Computed values

formula, system, theory, result
gaseous YCp2Cl, -, PBE0-D3(BJ), "shortest Y-C distance, centre to ligand 2.610 angstrom; longest center-to-ligand Y-C distance 2.623 angstrom; Y-L bond length (L bound through Cl) 2.498 angstrom; q_IAO of the central Y 1.25 e; net Bader charge on the Y center 1.99 e"
gaseous YCp2(NH2), -, PBE0-D3(BJ), "shortest Y-C distance, centre to ligand 2.632 angstrom; longest center-to-ligand Y-C distance 2.641 angstrom; Y-L bond length (L bound through N) 2.149 angstrom; q_IAO of the central Y 1.26 e; net Bader charge on the Y center 2.00 e"
gaseous YCp2(CF3), -, PBE0-D3(BJ), "shortest Y-C distance, centre to ligand 2.413 angstrom; longest center-to-ligand Y-C distance 2.622 angstrom; q_IAO of the central Y 1.23 e; net Bader charge on the Y center 2.00 e"
gaseous YCp3(NH3), -, PBE0-D3(BJ), "shortest Y-C distance, centre to ligand 2.682 angstrom; longest center-to-ligand Y-C distance 2.739 angstrom; Y-L bond length (L bound through N) 2.497 angstrom; q_IAO of the central Y 1.18 e; net Bader charge on the Y center 1.96 e"
gaseous YCp2(tBu), -, PBE0-D3(BJ), "shortest Y-C distance, centre to ligand 2.396 angstrom; longest center-to-ligand Y-C distance 2.646 angstrom; q_IAO of the central Y 1.21 e; net Bader charge on the Y center 1.93 e"
gaseous Y(MeCp)2⁻, "singlet, anion of: bis(methylcyclopentadienyl)yttrium", ωB97X-D3(BJ), min. Y-C distance (centre to ligand) 2.654 angstrom; max. central atom-ligand distance d(Y-C) 2.659 angstrom; MeCp-Y-MeCp angle 129 degrees